Crystal	Space group	System	Theory	Remark	Isotropic hyperfine coupling constant of ¹⁷⁷Hf [MHz]	¹⁷⁷Hf dipolar HFC A_dip (A∥ = A_iso + 2A_dip) [MHz]
o-hafnium oxide	No. 29	point defect Sr_Hf, charge -1, spin 1/2, about C1 symmetry, nucleus: Hf with 7 O at 2.02 to 2.24 Å, 2.08 Å from the atom with the most spin	r²SCAN on HSE06 geometries	this charge is never the stable one; the electron may be partly the host's own; the isotropic part lacks core polarization	-22.7	-0.78